DFT results

r2SCAN+rVV10 gives Pm-3m RuAl(110) on P-3m1 Nd2O3(0001) a smallest cross-interface atomic separation of 1.91 Å and an interfacial dipole of 1.78 eV.
r2SCAN+rVV10 with HSE06 band edges predicts that P6/mmm NdGa2(10-12) deposited on P-4m2 Ga2AsP(100) [zincblende (110)] (remark: this method failed a lab check: a barrier's change between two metals on one substrate; 4f levels left out) has a Schottky barrier height for electrons of 1.10 eV and a Schottky barrier height for holes of 0.66 eV.
r2SCAN+rVV10 predicts that Pm-3n V3Si(100) on I4/mcm CuAl2(101) has an interface separation energy of 3.85 J/m^2, a smallest cross-interface atomic separation of 2.46 Å and a work function difference (V3Si minus CuAl2) of -0.87 eV.
r2SCAN+rVV10 predicts that monolayer WS2/Rh(100) has a Wad (unrelaxed) of 1.690 J/m^2, an interfacial spacing of 2.208 Å, a contact work function of 5.203 eV and a vacuum level (VL) shift due to the added sheet of -0.458 eV.
r2SCAN+rVV10 predicts that Cmc2_1 MoP2(021) on Fm-3m Ag(111) has an interface separation energy of 1.86 J/m^2, a smallest cross-interface atomic separation of 2.35 Å and a work function difference (MoP2 minus Ag) of 0.24 eV.
r2SCAN with HSE06 band edges predicts that the amorphous ZrO2–largely disordered Ca3Ir interface, interfacial oxygen 4.5 nm⁻² (remark: a learned potential made the glass; doubtful) has a Schottky barrier height for holes of 4.389 eV.
r2SCAN+rVV10 with HSE06 band edges predicts that Fm-3m TiN(100) deposited on Fm-3m CrN(100) (remark: this method failed a lab check: a barrier's change between two metals on one substrate) has a Schottky barrier height for electrons of 0.17 eV and a Schottky barrier height for holes of 1.45 eV.
r2SCAN with HSE06 band edges gives Ti4P3 on top of 6H-SiC(000-1) (remark: this method failed its lab check) a Schottky barrier height for electrons of 0.97 eV and a Schottky barrier height for holes of 1.94 eV.
r2SCAN+rVV10 gives Pnma GdScO3(001) on F-43m BAs(110) an interface separation energy of 2.40 J/m^2, a smallest cross-interface atomic separation of 1.43 Å and an interfacial dipole of -3.38 eV.
DFT-r2SCAN predicts that ErPt2 on top of Si(111) has an energy per unit interface area of -0.88 J/m^2.
r2SCAN+rVV10 with HSE06 band edges gives I4/mmm In(101) on P31c Ge3N4(10-10) (remark: this method failed a lab check: a barrier's change between two metals on one substrate) a Schottky barrier height for electrons of 2.11 eV and a Schottky barrier height for holes of 1.71 eV.
r2SCAN with HSE06 band edges gives ReO3 on top of 6H-SiC(0001) (remark: this method failed its lab check) a Schottky barrier height for electrons of 0.68 eV and a Schottky barrier height for holes of 2.23 eV.